DFT results

* amorphous SiO₂ surface bearing 4.1 OH groups per nm², bis(cyclopentadienyl)ruthenium adsorbed, simulation cell cross-section 1.45 nm²: transition-state theory on rev-vdW-DF2//r²SCAN+rVV10 (remark: not checked against measurements; one patch of a glass that a learned potential made; the slab has a lower form) Arrhenius Ea for molecular desorption at 250 °C 0.80 eV, base-10 logarithm of the rate constant for desorption of the intact molecule in s⁻¹ at 150 °C 7.1, base-10 logarithm of the rate constant for desorption of the intact molecule in s⁻¹ at 250 °C 8.9, base-10 logarithm of the rate constant for desorption of the intact molecule in s⁻¹ at 350 °C 10.1, base-10 logarithm of the rate constant for desorption of the intact molecule in s⁻¹ at 450 °C 11.0
* amorphous Si₃N₄, surface groups: 4.3 NH₂/nm² + 4.3 NH/nm², tricarbonyl(trimethylenemethane)ruthenium adsorbed on a full inhibitor layer of dichlorodimethylsilane (bound by SiMe2Cl2 + H* → SiC2H6Cl* + HCl; 2.6 per nm²), less one molecule per cell,, simulation cell cross-section 1.16 nm²: transition-state theory on r²SCAN+rVV10 (remark: not checked against measurements; one patch of a glass that a learned potential made; the slab has a lower form; with estimated vibrations) Arrhenius Ea for molecular desorption at 250 °C 0.48 eV, log10 of the pre-exponential factor for molecular desorption in s⁻¹ at 250 °C 17.6, base-10 logarithm of the rate constant for desorption of the intact molecule in s⁻¹ at 150 °C 11.8, base-10 logarithm of the rate constant for desorption of the intact molecule in s⁻¹ at 250 °C 12.9
* bare tungsten(110), tricarbonyl(trimethylenemethane)ruthenium adsorbed on a full inhibitor layer of butanal (bound by butanal → C4H7O* + ½ H2; 4.0 per nm²), less one molecule per cell,, simulation cell cross-section 1.48 nm²: transition-state theory on rev-vdW-DF2//r²SCAN+rVV10 (remark: not checked against measurements; it binds more strongly between the inhibitors; with estimated vibrations) Arrhenius Ea for molecular desorption at 250 °C 0.93 eV, base-10 logarithm of the rate constant for desorption of the intact molecule in s⁻¹ at 150 °C 9.7, base-10 logarithm of the rate constant for desorption of the intact molecule in s⁻¹ at 250 °C 11.9
* amorphous Al₂O₃ surface bearing 7.2 OH groups per nm², GaCl3 adsorbed, simulation cell cross-section 1.11 nm²: transition-state theory on HSE06-D3(BJ)//r²SCAN+rVV10 (remark: not checked against measurements; includes a surface proton's move; one patch of a glass that a learned potential made; the slab has a lower form) Arrhenius Ea for molecular desorption at 250 °C 2.17 eV, base-10 logarithm of the rate constant for desorption of the intact molecule in s⁻¹ at 150 °C -8.6, base-10 logarithm of the rate constant for desorption of the intact molecule in s⁻¹ at 250 °C -3.7, base-10 logarithm of the rate constant for desorption of the intact molecule in s⁻¹ at 350 °C -0.3, base-10 logarithm of the rate constant for desorption of the intact molecule in s⁻¹ at 450 °C 2.1
* bare Ru(0001), butanethiol adsorbed, 1.01 nm² cell: transition-state theory on rev-vdW-DF2//r²SCAN+rVV10 (remark: this method missed its lab check on desorption) Arrhenius Ea for molecular desorption at 250 °C 1.71 eV, base-10 logarithm of the rate constant for desorption of the intact molecule in s⁻¹ at 150 °C -2.1, base-10 logarithm of the rate constant for desorption of the intact molecule in s⁻¹ at 250 °C 1.8, base-10 logarithm of the rate constant for desorption of the intact molecule in s⁻¹ at 350 °C 4.5, base-10 logarithm of the rate constant for desorption of the intact molecule in s⁻¹ at 450 °C 6.3